amorphous InGaZnO4, Ga atom (bonded to 4 O; 2.59 Å from the defect) at interstitial H (charge -1; as a hydroxyl; nearest metals Zn at 2.3 Å, Ga at 2.3 Å, Ga at 2.5 Å, Ga at 2.6 Å and Zn at 2.9 Å); HSE06 on r2SCAN geometries (remark: such values missed their lab check; a learned potential made the glass; it may ionize in a larger cell; metals trap two of the electrons, and in HSE06 such forms are almost never as stable as charge +1); quadrupole coupling C_Q of ⁷¹Ga 10.8 MHz